{"compound": "triclinic C11H16N2O5S", "space_group": "P-1", "method": "r2SCAN+rVV10", "2p orbital population per N atom (occupied states)": 2.8, "occupied N 2p band centre relative to the VBM [eV]": -6.65, "3p orbital population per S atom (occupied states)": 2.7, "occupied S 3p band centre relative to the VBM [eV]": -4.30}
{"compound": "tetragonal La5AuGa2", "space_group": "I4/mcm", "method": "r²SCAN", "4s orbital population per Ga atom (occupied states)": 1.1, "occupied Ga 4s band center relative to the Fermi level [eV]": -5.99, "4p orbital population per Ga atom (occupied states)": 2.1, "occupied Ga 4p band center relative to the Fermi level [eV]": -1.47}
{"compound": "tetragonal InGeSbO6", "space_group": "P4_2nm", "method": "r²SCAN", "2p orbital population per O atom (occupied states)": 5.0, "occupied O 2p band centre relative to the VBM [eV]": -2.80}
{"compound": "triclinic S4At2O15", "space_group": "P1", "method": "r2SCAN+rVV10", "3p orbital population per S atom (occupied states)": 1.3, "occupied S 3p band centre relative to the VBM [eV]": -6.76, "6p orbital population per At atom (occupied states)": 3.2, "occupied At 6p band centre relative to the VBM [eV]": -2.98, "2p orbital population per O atom (occupied states)": 4.8, "occupied O 2p band centre relative to the VBM [eV]": -3.61}
{"compound": "monoclinic AgSO3F", "space_group": "C2/m", "method": "r2SCAN+rVV10", "2p orbital population per F atom (occupied states)": 5.4, "occupied F 2p band centre relative to the VBM [eV]": -6.04}
{"compound": "orthorhombic NbVAs", "space_group": "Pnma", "method": "r²SCAN", "4d orbital population per Nb atom (occupied states)": 4.5, "occupied Nb 4d band center relative to the Fermi level [eV]": -2.98, "3d orbital population per V atom (occupied states)": 4.1, "occupied V 3d band center relative to the Fermi level [eV]": -2.16, "4s orbital population per As atom (occupied states)": 1.4, "occupied As 4s band center relative to the Fermi level [eV]": -12.94}
{"compound": "orthorhombic MnFeSiO4", "space_group": "Pnma", "method": "r2SCAN+U", "3d orbital population per Mn atom (occupied states)": 5.2, "occupied Mn 3d band centre relative to the VBM [eV]": -2.94, "3d orbital population per Fe atom (occupied states)": 6.2, "occupied Fe 3d band centre relative to the VBM [eV]": -3.33, "3p orbital population per Si atom (occupied states)": 0.9, "occupied Si 3p band centre relative to the VBM [eV]": -6.12}
{"compound": "tetragonal LaYAu2", "space_group": "P4/mmm", "method": "r²SCAN", "5d orbital population per Au atom (occupied states)": 9.6, "occupied Au 5d band center relative to the Fermi level [eV]": -4.92}